Formula; Space group; Case; Functional; Result
BaN2 (barium nitride); No. 139; lattice fixed to that of SrN2; MS-B86bl; calculated VBM–CBM gap 0.0 eV
ZrNbSb (zirconium niobium antimonide); No. 139; (100) in-plane biaxial strain of +2%; OFR2; "mean density of states in a window of roughly ±0.2 eV centred on EF 0.586 states/eV per atom; E_strained − E_unstrained 6.851 meV atom⁻¹; ⟨σ∥⟩ (tension positive) 2.495 GPa"
Al3TaO7; C2221; -; HSE06; calculated VBM–CBM gap 4.5 eV
ordered Sr0.5Ca0.5O; No. 166; -; rigid-ion Morse (force field); V/N 15 A^3/atom